Computed values

formula & case & method & remark & E$_{act}$ vs. separately adsorbed reactants [eV] \\
\hline
the reaction MoCl5* + H* → MoCl4* + HCl* on Mo(321) precovered with 10.8 H per nm² & 1.11 nm² cell & RPBE//rev-vdW-DF2 & the layer rearranges into a higher form than its reference, and a lower one may exist; it may split as it lands; only an estimate, as no saddle converged & 1.47 \\
surface reaction CH$_2$CHCCH$_2$O(ads) + O(ads) → CHCHCCH$_2$O(ads) + OH(ads) on Ru(10$\bar{1}$5) & - & r2SCAN+rVV10//rev-vdW-DF2 & the same calculation in rev-vdW-DF2 missed its lab check & 1.50 \\